According to PBEsol ΔSCF on r²SCAN+rVV10 geometries, a surface Ru atom (bonded to 3 H and 9 Ru, and to C of the adsorbate; 0.3 Å above the adsorbate-free surface's top heavy atom) beside intact adsorbed CF3 on Ru(0001), with a full layer of H in fcc hollows (coverage 0.99 per nm²) (remark: its lab check passed, but had no case like this; at best metastable, as a reacted form is lower) has a Ru 3d5/2 core-level binding energy (CLBE, Fermi-level reference, aligned to one measured peak) of 279.89 eV and a XPS chemical shift of Ru 3d5/2 from the substrate component of -0.10 eV.